Computed values

Q: What does LDA give for a stack of α-In2Se3-type In2S3 (fourfold side up), α-In2Se3-type In2S3 (fourfold side up) and α-In2Se3-type In2S3 (fourfold side down) (bottom to top) in AcBbA BaCcB CaAbC stacking (sites labeled bottom to top, uppercase for anions and lowercase for cations) (remark: not checked against measurements; rough, as the gap is nearly or fully closed; the LDA lacks long-range dispersion)?
A: The interlayer binding energy Eb per interface is 9.71 meV/Å².

Task: estimate the r²SCAN+rVV10 result for monolayer MoSe2 on a polar monolayer of α-In2Se3-type In2S3 (2×2 on √3×√3 cells, rotated by 30°, the polar layer strained to fit, the polar layer's dipole towards MoSe2, which lies on its fourfold side) (remark: not checked against measurements).
Answer: binding energy between the layers 14.60 meV/Å², interlayer spacing d (between the facing atomic planes) 3.450 Å and interlayer electron transfer (polar layer → MoSe2) 0.02 ×10¹² cm⁻²